Compound & Symmetry & Theory & Energy relative to the Pm order with 50% unlike pairs [meV/atom] \\
\hline
In$_3$GaAl$_2$N$_6$ & Cm, #8 & r²SCAN & 0.182 \\